{"formula": "monoclinic ZrO2", "sg": "P21/c", "case": "Nb on Zr's site next to Si on Zr's site, charge -1, spin 1, about C1 symmetry, nucleus: Zr with 7 O at 2.07 to 2.26 Å, 3.45 Å from the atom with the most spin", "xc": "PBEsol on HSE06 geometries", "remark": "hardly checked against measurements for such a metal; the isotropic part lacks core polarization", "Zr-91 spin-dipolar hyperfine constant A_dip (A∥ = A_iso + 2A_dip) [MHz]": -0.25}
{"formula": "ordered Hf0.5Zr0.5O2", "sg": "Pc, no. 7", "case": "La replacing Zr complexed with W replacing Hf, polar orthorhombic phase, Hf and Zr in alternate (001) planes, charge -1, spin 1, about C1 symmetry, nucleus: Zr with 7 O at 2.04 to 2.25 Å, 3.43 Å from the atom with the most spin", "xc": "r²SCAN on HSE06 geometries", "remark": "hardly checked against measurements for such a metal; the isotropic part lacks core polarization; in a test radical the isotropic part was over 25% off the all-electron value", "Zr-91 spin-dipolar hyperfine constant A_dip (A∥ = A_iso + 2A_dip) [MHz]": -0.28}